DFT results

P63/mmc AlTi4N3 (0001) on top of Imma SiB3 (110) by r²SCAN+rVV10 with HSE06 band edges (remark: this method failed a lab check: a barrier's change between two metals on one substrate) -> φ_Bn 0.859 eV, φ_Bp 1.33 eV
ZnxMg1−xSe (x = 0.75)/ZnS1−xSex (x = 0.75) interface on a (001) ZnSe substrate by HSE06 with spin–orbit coupling -> ΔE_c (ZnS0.25Se0.75 relative to Zn0.75Mg0.25Se) 0.00179 eV, ΔE_v (Zn0.75Mg0.25Se relative to ZnS0.25Se0.75) -0.113 eV, calculated energy gap of Zn0.75Mg0.25Se 2.54 eV, calculated energy gap of ZnS0.25Se0.75 2.43 eV
A7 Sb by r²SCAN+rVV10 -> bulk elastic modulus 39 GPa [experiment: bulk modulus = 40.4 GPa (trigonal, single crystal, 295 K, Reuss value from single-crystal elastic constants)]
GaN channel with an a-Al0.8Mg0.2O1.4 dielectric by r²SCAN (remark: a learned potential made the glass) -> insulator density 2.87 g/cm^3, electronic dielectric constant of the gate insulator 2.65
P-4m2 AlInP2 (100) [zincblende (110)]/Pnma Ca3AsN (001) stack, lattice match 2 by r²SCAN+rVV10 -> work of separation (WoS) 1.44 J/m2, shortest nearest-neighbor distance across the interface 1.83 angstrom, interface dipole potential 3.79 eV
Pnnm InS (101) on I-42m Cu2ZnSiTe4 (103) by r²SCAN+rVV10 with HSE06 band edges -> ΔE_v (InS relative to Cu2ZnSiTe4) -0.714 eV, ΔE_c (InS relative to Cu2ZnSiTe4) 0.296 eV
AlxGa1−xN (x = 0.1875)/InxGa1−xN (x = 0.125) interface on a (0001) Al0.1875Ga0.8125N substrate by HSE06 with spin–orbit coupling -> ΔE_c (In0.125Ga0.875N relative to Al0.1875Ga0.8125N) -0.576 eV, calculated energy gap of Al0.1875Ga0.8125N 3.60 eV, calculated energy gap of In0.125Ga0.875N 2.73 eV
Im-3m Ta(110) on C2/m Zn2V2O7(110) by r²SCAN+rVV10 (remark: this method failed a lab check: work of separation) -> work of separation (WoS) 3.48 J/m2